[r2SCAN+rVV10] ZnAl₄S₇ (Pmn2₁): conduction-band density-of-states effective mass = 0.94 mₑ, effective conduction band density of states (300 K) = 2.3e+19 per cm³, energy of the next conduction band above the lowest one = 0.20 eV, mh* = 2.3 mₑ, hole DOS mass mdh = 3.9 mₑ, effective DOS Nv (T = 300 K) = 1.9e+20 per cm³
[r²SCAN] LiNb₂O₄ (Pnnm): μ0M = 0.032 T, spin polarisation at the Fermi level = -45 %
[r²SCAN] W₃Ge (Pm3̄n): CIELAB lightness L* = 79, CIE 1976 a* coordinate = -3, b* (CIELAB color) = 0.00, chroma (C*ab) = 3
[r²SCAN] BiMg2O2(AsO4) (Cmcm): slope of Eg versus pressure = 19.5 meV/GPa, calculated hydrostatic deformation potential of the gap (dE_g/dlnV) = -1.68 eV, calculated change in the smallest direct energy gap per unit volumetric strain = -1.68 eV, incompressibility K = 86.5 GPa
[r²SCAN] Mg₈NiGa₂ (C2/m): optical absorption per unit volume of a small spherical particle in water between 400 and 700 nm = 9.2 μm²/μm³, optical absorption per unit volume of a small spherical particle in water between 700 and 1350 nm = 3.2 μm²/μm³
[r2SCAN+rVV10] Cs₃LiCe₂Te₆ (C2/m): ΔE_hull = 89 meV atom⁻¹, cohesive energy of the solid = 3.68 eV/atom, density = 5.06 g cm⁻³, SOC-corrected formation energy = -1.375 eV/atom
[r²SCAN] ZrNb₂Ru₃ (P4/mmm): zz component of the Zr electric-field-gradient tensor in its principal axis system = -0.58 ×10²¹ V/m², EFG asymmetry parameter η at the Zr site = 0.00, magnitude of the Zr quadrupole coupling constant = 2.47 MHz, highest Zr NQR frequency = 0.740 MHz, zz component of the Nb electric-field-gradient tensor in its principal axis system = -0.11 ×10²¹ V/m², EFG asymmetry parameter η at the Nb site = 0.00
[r²SCAN] BaZr₄N₆ (Cmcm): hole effective mass along a = 0.83 mₑ, hole effective mass along [010] = 1.9 mₑ, hole effective mass along the c axis = 4.3 mₑ
[r²SCAN] Sr₂CaGa₂Ge₂ (Immm) (remark: metallic, and in good metals electrons carry most of the heat): bulk modulus divided by modulus of rigidity = 1.43, longitudinal elastic wave velocity (vl) = 4.45 km s⁻¹, transverse speed of sound = 2.68 km s⁻¹, mean sound velocity vm = 2.97 km s⁻¹, Debye temperature = 296 K, minimum lattice thermal conductivity = 0.62 W m-1 K-1
[r2SCAN+rVV10 shifted to the HSE06 gap] K₄CeDy₃S₈ (R3̄m): n(0) = 2.01, high-frequency relative permittivity = 4.04, n at 589 nm = 2.06, long-wavelength Δn = 0.088, birefringence Δn at 589 nm = 0.102, Abbe number Vd = 26
[r2SCAN+rVV10] K2TlTe2 (Ibam): CIELAB lightness L* = 55, CIE 1976 a* coordinate = 10, b* (CIELAB color) = -1, chroma (C*ab) = 10
[r²SCAN] Ta8Ir (I4/mmm): CIELAB lightness L* = 81, CIE 1976 a* coordinate = 0.00, b* (CIELAB color) = 5, chroma (C*ab) = 5
[r²SCAN] Ba3Pt3Zn8 (Immm): width of the photon-energy range with hyperbolic dispersion = 0.00 eV, mean imaginary dielectric constant ε₂ due to interband transitions at wavelengths of 800 to 2500 nm = 32
[r2SCAN shifted to the HSE06 gap] Li₄Tb₃TmSe₈ (R3̄m): n(0) = 2.48, high-frequency relative permittivity = 6.14, n at 589 nm = 2.65, long-wavelength Δn = 0.111, birefringence Δn at 589 nm = 0.153, photon energy at which the direct absorption coefficient reaches 1 μm⁻¹ = 3.44 eV
[r²SCAN] Ni₂IrPdSi₂ (P4mm): CIELAB lightness L* = 76, CIE 1976 a* coordinate = 1, b* (CIELAB color) = 1, chroma (C*ab) = 2
[r2SCAN+rVV10] Rb₂AgBrCl₆ (I4/mmm): me* (∥ ab) = 0.20 mₑ, electron effective mass along c = 6.5 mₑ
[r2SCAN+U] Rb₂NpPuO₆ (Fm3̄m): ΔE_hull = 64 meV atom⁻¹, density = 7.70 g cm⁻³
[r²SCAN] Y₈IrGa₂ (C2/m): optical absorption per unit volume of a small spherical particle in water between 400 and 700 nm = 19 μm²/μm³, optical absorption per unit volume of a small spherical particle in water between 700 and 1350 nm = 5.3 μm²/μm³
[r²SCAN] Sc₆PN₂S₃ (C2/m): bare Drude plasma energy = 2.92 eV, smallest principal Drude plasma energy ħω_p = 2.61 eV, lowest bulk plasmon energy = 19.16 eV, opaque-surface solar absorptance α_sol = 58 %, visible light transmission (VLT) through a 10 nm film = 64 %, width of the photon-energy range with hyperbolic dispersion = 0.32 eV
[r²SCAN] Y₂MgRh₄Ge₃ (P4̄m2): product of resistivity and electron mean free path along the least favourable axis = 19.1 ×10⁻¹⁶ Ω m²
[r²SCAN] La2MgIr3Si4 (P-4m2): avg. Bader charge (La) = 1.58 e, avg. Bader charge (Mg) = 1.57 e, avg. Bader charge (Ir) = -1.89 e, avg. Bader charge (Si) = 0.24 e
[r²SCAN] Li2IrPdN (P4/mmm): iridium 5d density of states at the Fermi energy per eV per iridium atom = 0.49, palladium 4d density of states at the Fermi energy per eV per palladium atom = 0.26, nitrogen 2p density of states at the Fermi energy per eV per nitrogen atom = 0.22
[r2SCAN+U] Mn₅(HAsO₄)₂(AsO₄)₂·10H₂O (P1̄): hole effective mass at 5° from the a axis = 1.2 mₑ, mh at 10° to the (001) plane normal = 7.5 mₑ
[r²SCAN] Zr₃NbMn₈ (Cm): DOS at the Fermi level = 0.74 per eV per atom